LAK on r2SCAN geometries predicts that an O atom (neighbours Ga at 1.94 Å (which has 5 O), Ga at 1.99 Å (5 O), Zn at 2.06 Å (4 O), In at 2.22 Å (6 O); H at 2.24 Å; 2.24 Å from the defect) at interstitial H (charge 0; as H on metal; nearest metals In at 2.0 Å, Ga at 2.1 Å, Ga at 2.7 Å, Ga at 2.7 Å and In at 2.8 Å) in melt-quenched amorphous InGaZnO4 (quench rate 3 K/ps) (remark: a learned potential made the glass; the structure isn't a minimum in HSE06; this form is never the stable one in HSE06) has a Fermi contact coupling A_iso of ¹⁷O of -20.6 MHz, a principal ¹⁷O hyperfine coupling constant of smallest magnitude of -5.9 MHz, an intermediate-magnitude principal value of the ¹⁷O hyperfine tensor of -5.9 MHz and a largest-magnitude principal value of the ¹⁷O hyperfine tensor of -50.1 MHz.